Formula & Space group & Case & Theory & Remark & Result \\
\hline
HfPd & #129 & - & HISS & without LO-TO splitting & highest phonon wavenumber at q = 0 (without LO–TO splitting) 162 cm-1 \\
IrNiSi4 & R-3m & - & HSE06 hybrid DFT & - & density of states within about 0.2 eV of the Fermi energy 0.156 states/eV per atom; shear modulus (VRH average) 47.97 GPa; Hill Young's modulus EH 132.3 GPa; C11 247.2 GPa; C12 153.8 GPa; C13 136.8 GPa \\
GaAl3As4 & P-43m & - & DFT (PBEsol) & - & average volume per atom 22.9 Å3/atom \\
Si5C & #156 & +1.6% biaxial strain in the (0001) plane & r2SCAN meta-GGA & - & lowest optical phonon frequency at Γ (imaginary shown as negative) 109.9 cm-1 \\